Computed values

Formula; Symmetry; System; Theory; Remark; Result
θ-Al2O3; -; aluminum-site hafnium paired with a missing aluminum atom, lowest formation energy configuration for each q; DFT (r2SCAN); "the spin is unsure; the supercell may bias an open shell's anisotropy; not checked against measurements"; "lowest principal value of the elastic dipole (positive if it expands the crystal) (charge 0) -2.7 eV; middle principal value of the elastic dipole (positive if it expands the crystal) (charge 0) 2.1 eV; highest principal value of the elastic dipole (positive if it expands the crystal) (charge 0) 19.3 eV"
rhombohedral LaAlO3; R-3c; Ni on Al's site, in its lowest form at each charge; hybrid DFT (HSE06); "rough, as the host's stress is far from linear; not checked against measurements"; "lowest principal value of the elastic dipole (positive if it expands the crystal) (charge +1, Fermi level at the valence band top) -1.7 eV; middle principal value of the elastic dipole (positive if it expands the crystal) (charge +1, Fermi level at the valence band top) -0.7 eV; highest principal value of the elastic dipole (positive if it expands the crystal) (charge +1, Fermi level at the valence band top) -0.7 eV"
quartz-type GeO2; -; germanium-site hafnium paired with a missing germanium atom, lowest formation energy configuration for each q; hybrid DFT (HSE06); "the supercell may bias an open shell's anisotropy; depends on the cell's size; not checked against measurements"; "lowest principal value of the elastic dipole (positive if it expands the crystal) (charge -1, Fermi level at the valence band top) -13.5 eV; middle principal value of the elastic dipole (positive if it expands the crystal) (charge -1, Fermi level at the valence band top) -0.2 eV; highest principal value of the elastic dipole (positive if it expands the crystal) (charge -1, Fermi level at the valence band top) 12.6 eV"
4H-CSi; -; carbon-site chlorine paired with a missing silicon atom, lowest formation energy configuration for each q; hybrid DFT (HSE06); "the spin is unsure; not checked against measurements"; "lowest principal value of the elastic dipole (positive if it expands the crystal) (charge +1, Fermi level at the valence band top) 8.0 eV; middle principal value of the elastic dipole (positive if it expands the crystal) (charge +1, Fermi level at the valence band top) 11.4 eV; highest principal value of the elastic dipole (positive if it expands the crystal) (charge +1, Fermi level at the valence band top) 13.2 eV"